| Crystal | Theory | Energy referenced to the starting point [eV] |
|---|---|---|
| GaN: the GaN(10−10) surface with 2 O and 1 H added, and 1 N removed, structure 45a5d5 | PBEsol | -0.25 |
| Si: silicon with 3 H added, structure e3cabb | PBEsol | 0.21 |
| HfO2: polar orthorhombic HfO2 with 2 Si and 2 H added, and 2 Hf removed, structure e6bce6 | DFT (r2SCAN) | -3.43 |
| Cu: the Cu(100) surface with 2 Cu and 1 Si added, structure 2576bc | PBEsol | -0.41 |
| ZrO2: monoclinic ZrO2 with 1 C and 2 Si added, and 2 Zr removed, structure 0b00db | PBEsol | -0.87 |
| SiC: 4H-SiC with 2 C added, structure 8e007b | DFT (r2SCAN) | -0.24 |
| Al2O3: α-Al2O3 with 1 N added and 3 O removed, in charge state +1, structure efb243 | PBEsol | -0.14 |
| SiO2: α-quartz with 1 C and 2 H added, in charge state +2, structure bba31b | PBEsol | 0.32 |
| MoS2: monolayer MoS2 with 1 Mo and 3 Si added, structure 819b45 | PBEsol | -3.62 |
| InP: InP with 1 P, 1 Si, 1 Zn and 1 H added, and 2 In removed, structure b5159a | PBEsol | -2.99 |